Simulation summary

crystal	system	method	distance from La to its nearest bonded neighbor at the lowest-energy domain-wall site [Å]	Bader charge of La at its most stable site at the domain wall [e]	shortest lanthanum bond in the energetically preferred domain [Å]	La Bader charge in the more stable domain [e]
paired La_Hf and V_O at the 180° DW on (010) in o-Hf0.5Zr0.5O2 (Pca2_1)	with the tetragonal pattern reversed and the polar layers in register, which is locally Pbca, cations ordered in planes that alternate along c, charge +1, defect at (0, 0, 0) and (-0.25, -0.25, -0.25) of the non-polar parent's cell, 3-fold O site, one defect per 53 Å² of wall	r²SCAN+rVV10	2.32	2.15	2.32	2.15